DFT results

Within r²SCAN+U, V₅MnO₁₂ (space group P1, No. 1) is found to have a frequency of the lowest Γ-point optical mode of 74 cm⁻¹. Within HSEsol, ordered BaYZr₀.₅Ti₀.₅N₃ (space group C2, No. 5) is found to have a calculated smallest direct gap of 2.48 eV, a calculated band gap with SOC of 2.42 eV, a volumetric mass density of 5.82 g/cm3 and an E_compound − E_competing phases of 62 meV/atom.